Simulation summary

With DFT-r2SCAN, we obtain for the (010) surface of Hf2ZrIn3 (space group Cmmm) (13.1 Å film) a work function Φ of 3.96 eV.
With MACE-MPA-0 (machine-learned potential), we obtain for a germanium substitutional on arsenic (Ge_As) (next to 2 Al and 2 Ga) in Al₃Ga₅As₂Sb₆ (space group Pm) (1/4 substitution) a ΔE_sub of 0.99 eV.
With DFT-r2SCAN, we obtain for a BaAsF(010) slab (space group C2/m) (8.9 Å thick film) an average nearest-neighbor distance of 2.542 Å, a slab thickness between the outermost nuclei of 6.434 Å and a minimum interatomic distance of 2.477 Å.
Calculations on MnCs₂I₆ (space group Fm-3m) with DFT-r2SCAN yield a K_0 of 11 GPa.
Calculations on an Al₅Cu₃NiCo(110) slab (space group P4mm) (8.2 Å thick film) with HSEsol (remark: doubtful) yield a work function Φ of 4.80 eV.
Calculations on a Ni₆W₇(10-11) slab (space group R-3m) (8.1 Å thick film) with DFT-r2SCAN yield a work function Φ of 4.62 eV.
Calculations on a Zr₈NO₂(10-10) slab (space group P-3m1) (17.5 Å thick film) with DFT-r2SCAN yield an average nearest-neighbor distance of 2.119 Å, a slab thickness between the outermost nuclei of 15.86 Å and a minimum interatomic distance of 2.082 Å.
Calculations on the (110) surface of BSi2As (space group I-42d) (5.4 Å film) with DFT-r2SCAN yield an average nearest-neighbor distance of 2.038 Å, a slab thickness between the outermost nuclei of 4.414 Å and a minimum interatomic distance of 1.920 Å.
With SevenNet-0 (machine-learned potential), we obtain for a neutral nickel-on-aluminum antisite defect (Ni_Al) (next to 6 Al, 1 Ni, 3 Pt and 4 Ru) in Al₄NiPtRu₂ (space group R-3m) (32-atom supercell, referenced to the pure elements) a formation enthalpy of 1.75 eV.
With r2SCAN+D3(BJ), we obtain for a neutral S vacancy (site 4 of 8) in TaWV2S8 (space group P3m1) (36-atom cell, from the pure elements) (remark: doubtful: it includes the strain energy of another functional's geometry) a formation enthalpy of 3.72 eV.
Calculations on a neutral Ru-on-Ta antisite in Ta2W2Ru (space group I4/mmm) (25-atom cell, from the pure elements) with DFT-HSE06 (remark: doubtful: it includes the strain energy of another functional's geometry) yield a formation enthalpy of 1.51 eV.
Calculations on a neutral Pd vacancy (site 1 of 4) in BaCa3Pd8 (space group P3m1) (36-atom cell, from the pure elements) with DFT-PBEsol yield a formation enthalpy of 1.53 eV.
Calculations on a Ta₁₀Ge₇(10-11) slab (space group P-31m) (8.4 Å thick film) with r2SCAN+rVV10+SOC yield a density of electronic states g(E) within roughly 0.2 eV on either side of the Fermi level of 0.438 states/eV per atom.
Calculations on a neutral Ti-on-Al antisite (next to 8 Al and 4 Mo) in Ti2MoAl5 (space group P4/mmm) (32-atom cell, from the pure elements) with DFT-PBEsol yield a formation enthalpy of -0.46 eV.
With WC, we obtain for CuRuCa₂O₆ (space group R3) a magnetization M of 0.10 Bohr magnetons per atom.
Calculations on a cobalt substitutional on copper (Co_Cu) (6-fold site) in Cu₄CaP₂ (space group R-3m) (1/16 substitution) with BEEF-vdW yield a density of electronic states g(E) within roughly 0.4 eV on either side of the Fermi level of 0.294 states/eV per atom.
Calculations on an Au₂Nb(10-10) slab (space group P6/mmm) (8.0 Å thick film) with HSEsol+SOC yield a density of electronic states g(E) within roughly 0.2 eV on either side of the Fermi level of 0.633 states/eV per atom.
Calculations on Ta5Ru (space group P4/mmm) with MS1 yield a density of electronic states g(E) within roughly 0.4 eV on either side of the Fermi level of 0.747 states/eV per atom.
With PET-OMat-S (machine-learned potential), we obtain for MoZr₂Si₆ (space group C222) a K_0 of 140 GPa.
Calculations on a phosphorus substitutional on antimony (P_Sb) (site 2 of 3) in BiSb₃Se₄Te₂ (space group P1) (1/9 substitution) with HSE06+D3(BJ) yield a calculated maximum gap around the Fermi energy of 0.777 eV and a calculated ε(lowest unoccupied) − ε(highest occupied) of 0.777 eV.
With HISS, we obtain for the (311) surface of Cu2O (space group Pn-3m) (6.4 Å film) an ionisation energy of 5.84 eV. In the lab, Cu2O (Pn-3m) shows an ionisation energy of 5.15 eV (photoemission threshold).
Calculations on a neutral Ga-on-La antisite in La2Ni4InGa3 (space group P-4m2) (30-atom cell) with DFT-HSE06 yield a density of electronic states g(E) within roughly 0.4 eV on either side of the Fermi level of 0.513 states/eV per atom.
With r2SCAN+D3(BJ), we obtain for a neutral molybdenum vacancy (V_Mo) (next to 2 S and 4 Se) in ReMo₃S₆Se₂ (space group Pmm2) (24-atom supercell, referenced to the pure elements) a formation enthalpy of 5.81 eV.
With rev-vdW-DF2, we obtain for a gallium substitutional on silicon (Ga_Si) (next to 3 Hf and 6 Pt) in Pt₄Hf₃Si₄ (space group C2/m) (1/12 substitution) a density of electronic states g(E) within roughly 0.4 eV on either side of the Fermi level of 0.332 states/eV per atom.